First-principles data

[DFT-LDA] ω-titanium, Sc_{Ti} (11-fold site), with 5.56% scandium: DOS within ~0.4 eV of E_F = 1.113 states/eV per atom
[DFT (PBE)] cubic zirconium(III) nitride, O_{N}, 1 out of 27: DOS within ~0.4 eV of E_F = 0.309 states/eV per atom
[WC] MoSi7C8 (R3m) (remark: doubtful: the average over energy may be far from the value at the Fermi level itself, and can even change the other way): DOS within ~0.4 eV of E_F = 0.121 states/eV per atom
[GFN1-xTB (tight binding)] CGe3 (P6_3mc, no. 186): DOS within ~0.4 eV of E_F = 0.132 states/eV per atom
[vdW-DF2] Au3AgIn (P3m1) (remark: doubtful): DOS within ~0.4 eV of E_F = 0.292 states/eV per atom
[PBE+D3(BJ)] MoVS4 (P-6m2): DOS within ~0.4 eV of E_F = 0.297 states/eV per atom, spin polarisation near the Fermi level = -18.55 %, largest single-site spin moment (m_max) = 0.677 μB
[DFT-LDA] Mo3Ru (Fm-3m, no. 225): DOS within ~0.4 eV of E_F = 1.337 states/eV per atom
[r2SCAN+D3(BJ)-ATM] Mo6Ti (P-1, no. 2), Vac_{Mo}^{0} (next to 8 Mo), 28-site supercell: DOS within ~0.4 eV of E_F = 0.728 states/eV per atom
[vdW-DF-C09] AsLuS4 (I4_1/amd, no. 141): DOS within ~0.4 eV of E_F = 0.213 states/eV per atom
[AM05] BaO6PbS (F-43m, no. 216), Vac_{Ba}^{0}, 36-site supercell (remark: doubtful: the average over energy may be far from the value at the Fermi level itself, and can even change the other way): DOS within ~0.4 eV of E_F = 0.877 states/eV per atom
[revPBE+D3(BJ)] ordered PbGe2.5Si2.5 (P3m1, no. 156), Bi_{Pb} (site 2 of 2), 1 out of 6: DOS within ~0.4 eV of E_F = 0.162 states/eV per atom
[r2SCAN+D3(BJ)] BeC2S2Si2Zn, isolated sheet: DOS within ~0.4 eV of E_F = 0.129 states/eV per atom
[r2SCAN meta-GGA] IrNbTa2 (Fm-3m, no. 225), Pd_{Ir}, with 25% palladium: DOS within ~0.4 eV of E_F = 0.592 states/eV per atom
[rev-vdW-DF2] N6NbTa5 (P-62m, no. 189): DOS within ~0.4 eV of E_F = 0.113 states/eV per atom
[DFT (PBEsol)] NaO4TiW, Vac_{Na}^{0} in a sheet, 28-site supercell: DOS within ~0.4 eV of E_F = 0.357 states/eV per atom, net spin magnetic moment per cell = 1.995 μB, largest single-site spin moment (m_max) = 0.305 μB
[DFT (PBEsol)] Ag2Na (Fd-3m, no. 227), Vac_{Na}^{0}, 24-site supercell: DOS within ~0.4 eV of E_F = 0.272 states/eV per atom
[DFT (PBE)] C6NbTi2W3 (C2/m, no. 12): DOS within ~0.4 eV of E_F = 0.359 states/eV per atom
[DFT (PBE)] C3Hf2Zr2 (R3m, no. 160), Vac_{Hf}^{0} (site 1 of 2), 28-site supercell: DOS within ~0.4 eV of E_F = 0.518 states/eV per atom
[PBE+D3(BJ)] WHf2ReSe8 (Pmm2): DOS within ~0.4 eV of E_F = 0.426 states/eV per atom
[DFT (PBEsol)] C3GeSi7Sn3 (Cm, no. 8): DOS within ~0.4 eV of E_F = 0.136 states/eV per atom
[DFT (PBEsol)] NbS (P-6m2), Ta substituting for Nb, 5.56% Ta: DOS within ~0.4 eV of E_F = 0.582 states/eV per atom
[rev-vdW-DF2] ordered Sn0.25Ge0.75 (P-4m2, no. 115), Sn_{Ge}^{0} (next to 4 Ge), 32-site supercell: DOS within ~0.4 eV of E_F = 0.068 states/eV per atom
[DFT (PBEsol)] Ru2Si2Y (I4/mmm, no. 139): DOS within ~0.4 eV of E_F = 0.517 states/eV per atom
[DFT (PBE)] β-Sn-type indium monoantimonide, Sn_{Sb}, doped with 25% tin and biaxially strained by -0.8% in the (001) plane: DOS within ~0.4 eV of E_F = 0.410 states/eV per atom
[DFT-LDA] Ag5CuSn2 (P2_1/m, no. 11) (remark: doubtful): DOS within ~0.4 eV of E_F = 0.230 states/eV per atom
[WC] Cu5Lu (I-4m2, no. 119), Vac_{Lu}^{0}, -2% biaxial strain in the (001) plane, 24-atom supercell: DOS within ~0.4 eV of E_F = 0.434 states/eV per atom
[DFT (PBEsol)] Co3NiSi8 (Pmmm, no. 47): DOS within ~0.4 eV of E_F = 0.262 states/eV per atom
[LAK] ordered Si0.5Sn0.5 (Cm, no. 8), Si_{Sn}^{0} (site 3 of 5), 30-site supercell: DOS within ~0.4 eV of E_F = 0.040 states/eV per atom
[DFT-LDA] SeTeZr (P-3m1, no. 164): DOS within ~0.4 eV of E_F = 0.265 states/eV per atom
[DFT-LDA] Zr2S3Te (P3m1), neutral Zr vacancy (3-fold site), 24-atom cell (remark: doubtful): DOS within ~0.4 eV of E_F = 0.453 states/eV per atom
[DFT (PBEsol)] C3HfNbTa (Imm2, no. 44): DOS within ~0.4 eV of E_F = 0.286 states/eV per atom
[DFT-LDA] V4Zn5 (I4/mmm, no. 139), In_{Zn} (8-fold site), with 6.67% indium (remark: doubtful: the average over energy may be far from the value at the Fermi level itself, and can even change the other way): DOS within ~0.4 eV of E_F = 0.631 states/eV per atom